GFN1-xTB (tight binding) run on CGe₇ [P4̄3m, No. 215], +3% (001) biaxial strain finished: density of states N(E) averaged over approximately EF ± 0.2 eV = 0.116 states/eV per atom, energy relative to the unstrained structure = 14.31 meV atom⁻¹, average in-plane normal stress (+ tensile, − compressive) = 3.413 GPa
r2SCAN+rVV10 run on Al₂Ge₂S₅ [P3̄m1, No. 164] (remark: doubtful) finished: density of states N(E) averaged over approximately EF ± 0.2 eV = 0.029 states/eV per atom